{"compound": "CaZn4Ge3", "space_group": "P4/mmm", "method": "r²SCAN", "density of states within about 0.4 eV of the Fermi level [states/eV per atom]": 0.168}
{"compound": "monoclinic NiPt2Y3(010) surface", "space_group": "#11", "system": "film 8.7 angstroms in thickness", "method": "r²SCAN", "density of states within about 0.2 eV of the Fermi level [states/eV per atom]": 0.622}